Simulation summary

| compound | space group | functional | modulus of elasticity in shear [GPa] | Young modulus [GPa] |
|---|---|---|---|---|
| InSi18As6 | No. 1 | r²SCAN | 39 | 99 |
| CaYAlTiO6 | No. 4 | r²SCAN | 115 | 290 |
| NiPd3Hg4 | No. 123 | r²SCAN | 33 | 90 |
| LiGaTe2 | P-4m2 | r2SCAN+rVV10 | 14 | 38 |
| Sc4TiN5 | No. 139 | r²SCAN | 178 | 422 |
| La6Cu5Sb8 | No. 82 | r²SCAN | 41 | 104 |
| YScO3 | No. 73 | r²SCAN | 74 | 192 |
| orthorhombic LaInO3 | - | r2SCAN+rVV10 | 61 | 163 |
| Cu27Pb2Sn24Bi4 | No. 12 | r²SCAN | 32 | 84 |
| NaAlSe2 | I-42d | r²SCAN | 11 | 29 |
| CaCo3As8O16 | No. 3 | r2SCAN+U | 22 | 58 |
| Gd2MgGeO6 | No. 14 | r²SCAN | 96 | 244 |